Computed values

Crystal & Symmetry & System & Method & Remark & Result \\
\hline
amorphous oxide of Ga and Zn in the atomic ratio 1:1 & - & Zn atom (bonded to 4 O and 1 H; to 5 O without the defect; 1.73 Å from the defect) at interstitial H (charge -1; as H on metal; nearest metals Zn at 1.7 Å, Zn at 1.7 Å, Ga at 2.6 Å, Ga at 3.0 Å and Zn at 3.4 Å) & HSE06 on r²SCAN geometries & such values missed their lab check; a learned potential made the glass; the structure isn't a minimum in HSE06; usually not the lowest form at this charge & quadrupole coupling C_Q of ⁶⁷Zn 22.7 MHz \\
amorphous oxide of Ga and Zn in the atomic ratio 5:1 & - & Ga atom (with a share of the trapped electrons; neighbours O at 1.83, 1.88 and 1.93 Å; nearest metal Ga at 2.45 Å; 1.48 Å from the defect) at an O vacancy with one H 2.1 Å away (charge -1; as H on metal; the missing O was bonded to 3 Ga; the metals nearest to the vacant site are Ga at 1.5 Å, Ga at 1.6 Å, Ga at 2.1 Å, Ga at 3.2 Å and Zn at 3.3 Å) & r2SCAN & not checked against measurements; a learned potential made the glass; metals trap two of the electrons; without the cell's charged background, about 0.2 eV higher per unit of positive charge; with the core hole its sign may differ & initial-state Ga 1s binding-energy shift (relative to its element's mean in the defect-free film) -0.14 eV; initial-state Ga 1s binding-energy shift (relative to the same atom without the defect) -0.23 eV \\
alpha-aluminum(III) oxide & R-3c & aluminum-site silicon paired with aluminum-site carbon, charge +1, spin 1/2, about C3 symmetry, nucleus: O with 4 Al at 1.84 to 1.96 Å, 2.57 Å from the atom with the most spin, mean of 3 alike & r²SCAN on HSE06 geometries & in a test radical the isotropic part was over 25% off the all-electron value & isotropic ¹⁷O hyperfine coupling a -7.93 MHz; axial ¹⁷O hyperfine coupling b (A∥ = a + 2b) -2.98 MHz \\
bare Al(111) & - & ordered monolayer of the carboxylic acid C12H24O3 (R-COOH → RCOO* + ½ H2, R = 11-hydroxyundecyl), 3.63 molecules per nm², 1 per cell & rev-vdW-DF2 & not checked against measurements & work function of the uncoated surface 4.27 eV \\
MoSi2 & I4/mmm & dissolved Mg, rich limits set by the pure elements or spontaneous vacancies, ignoring other compounds & optB86b-vdW on r²SCAN geometries & not checked against measurements; may not be converged with the cell's size; this route is in doubt & equilibrium activation energy of diffusion as an interstitial, from its most stable site (Mo-rich) 6.93 eV; equilibrium activation energy of diffusion as an interstitial, from its most stable site (Si-rich) 6.24 eV \\
amorphous oxide of In and Zn in the atomic ratio 5:1 & - & In atom (bonded to 5 O at 2.07 to 2.28 Å) (the lower in coupling of 2 such), quenched sample no. 6, free of defects & r2SCAN & such values missed their lab check, which had only other elements; a learned potential made the glass & quadrupole coupling C_Q of ¹¹⁵In -229 MHz; field-gradient asymmetry η 0.67 \\
amorphous Ga2O3 & - & Ga atom (bonded to 5 O; 3.76 Å from the defect) at interstitial H (charge -1; as H on metal; nearest metals Ga at 1.6 Å, Ga at 2.3 Å, Ga at 3.0 Å, Ga at 3.1 Å and Ga at 3.2 Å) & r2SCAN & such values missed their lab check; a learned potential made the glass; usually not the lowest form at this charge & quadrupole coupling C_Q of ⁷¹Ga 9.1 MHz; field-gradient asymmetry η 0.89 \\
bare rutile TiO$_{2}$(110) & - & ordered monolayer of the sulfonic acid C18H38O3S (R-SO3H → RSO3* + H*, R = octadecyl, H* on a surface anion), areal density 2.61 nm⁻², 1-molecule supercell & optB88-vdW on rev-vdW-DF2 geometries & not checked against measurements; sensitive to the slab's thickness & reaction energy per molecule (from the uncoated surface and the gas, negative if favourable) -4.29 eV \\
monoclinic HfO2 & P21/c & Ba on Hf's site next to S on O's site, in its lowest form at each charge & HSE06 & its two charges lie on unlike sites or axes; not checked against measurements & transition level above the valence band top at a hydrostatic volume change of -1.5% (+2/0) 2.316 eV; transition level above the valence band top at a hydrostatic volume change of +1.5% (+2/0) 2.317 eV; transition level above the valence band top at -2% biaxial strain in the (001) plane (+2/0) 2.410 eV; transition level above the valence band top at +2% biaxial strain in the (001) plane (+2/0) 2.290 eV; transition level above the valence band top at -1% strain under uniaxial stress along [100] (+2/0) 2.334 eV; transition level above the valence band top at +1% strain under uniaxial stress along [100] (+2/0) 2.295 eV \\
a-In–Ga–Zn–O with cation ratio In:Ga:Zn = 1:2:1 & - & O atom (bonded to 2 Ga and 2 Zn; 3.13 Å from the defect) at interstitial H (charge -1; as a hydroxyl; nearest metals Zn at 2.3 Å, Zn at 2.4 Å, Zn at 2.6 Å, Ga at 2.8 Å and Ga at 3.5 Å) & LAK on r²SCAN geometries & such values missed their lab check; a learned potential made the glass; metals trap two of the electrons, and in HSE06 such forms are almost never as stable as charge +1; includes a lasting rearrangement of the glass & quadrupole coupling C_Q of ¹⁷O -3.63 MHz \\
a shorted capacitor of tetragonal (P42/nmc) HfO2 (100) between O-ended RuO2(100) electrodes & - & 8 cation planes thick, clamped to the polar phase's lattice, pseudocubic indices, fourfold axis in the plane along the polar phase's long axis, rutile RuO2 strained to fit the film, abrupt single-domain model, at the wider of its two interfaces & r²SCAN+rVV10 & not checked against measurements; the film's middle turned polar; an electrode reconstructed; the film reconstructed here & distance from the film's outermost cations to the electrode's first plane 1.65 Å; buckling of the electrode's first plane 0.44 Å; Bader charge of the nearer half of the electrode -1.34 e/nm²; mean Bader charge of the film's outermost O -1.13 e; greatest height of the film's O beyond its outermost cations 1.10 Å \\
unsupported (100) nanosheet comprising 8 cationic layers of t-Hf$_{0.5}$Zr$_{0.5}$O$_{2}$ (P42/nmc) & - & indices based on a 3.6 × 3.6 × 5.2 Å unit cell, alternating Hf/Zr layers, 1 substitution(s) of 2 F for one O per 37 Å² on each side & PBEsol on r²SCAN+rVV10 geometries & not checked against measurements; the bare film is only metastable; it may have no barrier to the lower form; only metastable & energy change from the bare film (per O replaced by 2 F, taking up HF and giving off H2O, negative if favorable) -2.937 eV \\
4H-carborundum & - & silicon-site magnesium paired with silicon-site boron, 4H polytype, charge -1, spin 1, on the quasi-cubic site of Si and the quasi-cubic site of Si, about C1 symmetry, nucleus: B with 4 C at 1.67 to 1.78 Å, part of the defect, 1.67 Å from the atom with the most spin & PBEsol on HSE06 geometries & the ground state is unsure & isotropic ¹¹B hyperfine coupling a -6.99 MHz; axial ¹¹B hyperfine coupling b (A∥ = a + 2b) 0.79 MHz; net spin on the atom (in its Voronoi cell) 0.011 electrons \\
alpha-cristobalite SiO$_{2}$ (101) surface carrying 4.9 × 10¹⁴ single silanols/cm² & - & band of the Si-O stretch of OH bonded to Si (mixed with the motion of the slab's own bonds; 3 modes per cell) at the reacting site before the step O-HfBr3* + H2O → O-HfBr2(OH)* + HBr (earlier: HfBr4 binds at O-H and loses Br as HBr), supercell cross-section 1.6 nm² & PBEsol & not checked against measurements & infrared intensity (per cell, field normal to the surface) 34 km/mol \\
Ta(CH$_{3}$O)$_{5}$ + Si$_{2}$H$_{6}$ → Ta(CH$_{3}$O)$_{4}$(SiH$_{3}$) + SiH$_{3}$OCH$_{3}$ (silylation, gas phase) & - & - & PBE0-D3(BJ)//ωB97X-D3(BJ) & not checked against measurements & reaction enthalpy at 298 K 39.6 kJ/mol \\
amorphous oxide of In and Zn in the atomic ratio 1:3 & - & O atom (of a hydroxyl; neighbours Zn at 2.09 Å (which has 4 O), In at 2.19 Å (6 O), In at 2.34 Å (6 O); H at 0.986 Å; 0.99 Å from the defect) at interstitial H (charge +1; as a hydroxyl; nearest metals Zn at 2.4 Å, Zn at 2.4 Å, Zn at 2.6 Å, In at 2.6 Å and In at 2.9 Å) & r2SCAN & such values missed their lab check; a learned potential made the glass & quadrupole coupling C_Q of ¹⁷O -5.23 MHz; field-gradient asymmetry η 0.45 \\
vanadium disilicide & P6$_{2}$22 & random distribution of silicon vacancies, 5% Si-site defects, equivalent to 3.2 in every 100 lattice sites, spins initialized ferromagnetically, lattice vibrations neglected, direction-averaged & PBEsol + Kubo-Greenwood & the host has few or slow carriers, so it may be off severalfold & residual resistivity of one spin channel alone (spin parallel to the starting moments) 250 μΩ cm; residual resistivity of one spin channel alone (spin antiparallel to the starting moments) 250 μΩ cm \\
reaction Sc(N(CH3)2)3* + H* → Sc(N(CH3)2)2* + HN(CH3)2* on Sc/Si-terminated ScSi(010) (axes c < a < b) & - & - & RPBE//rev-vdW-DF2 & the saddle is only one stage's, and another may be higher; DFT didn't follow the whole path & activation barrier from the separately adsorbed reactants 1.61 eV \\
H$_{2}$O on F/Rh(111) at an F precoverage of 11.9 atoms/nm² & - & cell cross-section 1.01 nm^2 & r²SCAN+rVV10//rev-vdW-DF2 & the same calculation in rev-vdW-DF2 missed its lab check on clean surfaces; the slab's lower magnetic state isn't used & adsorption energy (negative if bound) -1.69 eV; change in adsorption energy from the clean surface (positive if weaker) -1.05 eV \\
Co(0001) surface, no adsorbates or surface termination groups & - & reaction CCTBA → CO* + C11H10Co2O5* (dissociative adsorption), periodic surface cell, 0.84 nm² & r²SCAN+rVV10 & crowded by its periodic images & Co-C distance at the transition state (a bond that the reaction breaks) 2.35 Å; lower bound on the transition state's imaginary frequency 154 cm-1 \\
Ar in the Mo Σ17 (530)[001] symmetric tilt GB (bcc) & - & Mo substitutional site, 2.5 Å off the boundary plane, 1 solute/0.87 nm² & r2SCAN & this method missed its lab check & segregation energy from a substitutional site in bulk Mo (negative if bound) -1.50 eV \\
W(CH3)6 adsorbed on Si-terminated tetragonal WSi2(112) precovered with 6.4 Cl per nm² & - & 1.24 nm² cell & rev-vdW-DF2 & the surface itself rearranges; an adsorbed state may be short-lived; only a state on top of the layer, and a chemisorbed one may have been missed; the layer has a lower arrangement that the search missed; may include a further rebuilding of the surface & net Bader charge on the adsorbate 0.00 e; work function change on adsorption 0.20 eV; highest harmonic wavenumber of the adsorbate 3051 cm-1 \\
the aqueous cleavage of the Si-O bond of SiF3-OSiF3 (a cluster model of SiO2) by H3PO4 & - & 3 further explicit waters, etchant at 1 mol/L, associative path & LC-ωPBE-D3(BJ)/SMD//B3LYP-D4 & this method missed its lab check & Gibbs energy barrier at 25 °C (largest rise from the reactants or any minimum reached first) 40.3 kJ/mol; log10 of the Eyring rate per bond in s⁻¹ (25 °C, 1 mol/L of etchant) 5.7 \\
H-covered cubic TaN(100) at a coverage of 2.6 H atoms/nm², starting from the clean surface & - & 0.77 nm^2 surface supercell & r²SCAN+rVV10 & r2SCAN+rVV10's magnetism here may be an artefact; the starting surface has a lower form & mean Bader charge before the modification (surface Ta bonded to 1 H of the added atoms) 1.90 e; mean Bader charge after the modification (surface Ta bonded to 1 H of the added atoms) 2.05 e; mean length of the intact back bonds to N before the modification (surface Ta bonded to 1 H of the added atoms) 2.189 Å; mean length of the intact back bonds to N after the modification (surface Ta bonded to 1 H of the added atoms) 2.233 Å \\
WS2 & - & recoiling S atom, 2H polytype, bonded to 3 W, 150-atom cell at 0 K, at r2SCAN+rVV10's lattice, kicked about 3° off [10-10], 65° from pointing at a bonded neighbour, on a line that passes 1.4 Å from the W atom 3.7 Å ahead, one trajectory after a recoil of 24.8 eV & r²SCAN molecular dynamics & - & number of vacant S sites left 1; number of vacant W sites left 0.00; number of atoms left out of place (interstitial, shifted or on another element's site) 1; number of atoms that took a like atom's site 0.00; final distance of the struck atom from its site 5.5 Å \\
gaseous GeH3I & - & name: iodogermane & binary-encounter-Bethe (BEB) theory on G0W0 levels//ωB97X-D3(BJ) & not checked against measurements & electron-impact ionization rate coefficient (Maxwellian electrons, kT = 2 eV) 4.7e-16 m³/s; electron-impact ionization rate coefficient (Maxwellian electrons, kT = 3 eV) 3.5e-15 m³/s; electron-impact ionization rate coefficient (Maxwellian electrons, kT = 5 eV) 2.1e-14 m³/s; electron-impact ionization rate coefficient (Maxwellian electrons, kT = 10 eV) 9.2e-14 m³/s \\
a shorted capacitor of polar (Pca21) Hf0.5Zr0.5O2 (001) between O-ended IrO2(100) electrodes & - & 8 cation planes thick, ordered alloy, rutile IrO2 strained to fit the film, abrupt single-domain model, polarization counted from cubic fluorite, with 1/2 O added for each outermost cation at its top interface, polarized toward the top interface & r²SCAN+rVV10 & not checked against measurements; an electrode reconstructed; the reference film became distorted at an interface & shift of the top interface's electron barrier from the stoichiometric interface's 2.65 eV \\
aqueous conversion of [Ti(C4H5O6)(OH)2(H2O)2]⁺ (distorted octahedral, singlet, ligand bound by 1 alcohol O and 1 alcohol OH, protonated at carboxyl O ×2 and coordinated alcohol O) to [Ti(C4H4O6)(OH)(H2O)3]⁺ (octahedral, singlet, ligand bound by 1 alcohol O and 1 carboxyl O, protonated at alcohol O and carboxyl O) & - & balanced by liquid water; ligand, in any protonation state: L-tartrate & PBE0-D3(BJ)/SMD//B3LYP-D4 with no outer waters & not checked against measurements & standard Gibbs energy change at 25 °C -3.3 kJ/mol \\
aluminium nitride & - & aluminum-site zirconium paired with aluminum-site yttrium, charge -1, spin 1, about Cs symmetry, nucleus: Al with 4 N at 1.86 to 1.89 Å, 2.91 Å from the atom with the most spin, mean of 2 alike & DD-PBE0 on HSE06 geometries & sensitive to the k-mesh & net spin on the atom (in its Voronoi cell) 0.062 electrons \\
perovskite PbTiO3 with 4 Zr for Ti in 8 formula units & - & one quasi-random cell, stress-free, space group Cc, pseudocubic axes a ≤ b ≤ c & LDA & the same calculation in PBEsol on the r2SCAN+rVV10 structure missed its lab check & optical permittivity along a 6.92; optical permittivity along b 6.83; optical permittivity along c 6.83 \\
graphene (free-standing) with a divacancy whose 4 rim atoms are N instead of C, plus one Ne atom & - & - & RPBE-D3(0) on r²SCAN+rVV10 geometries & r2SCAN+rVV10 missed its lab check on the few such cases measured & adsorption energy (in its physisorption well, negative if bound) -0.047 eV \\
Mg-for-Si substitution at the (131) twin boundary of C54-TiSi$_{2}$ & - & solute loading 1.37 atoms nm⁻², a the shortest axis, c the longest & PBEsol & not checked against measurements & segregation energy from the same sort of site in bulk TiSi2 (negative if bound) (most stable site) -0.74 eV \\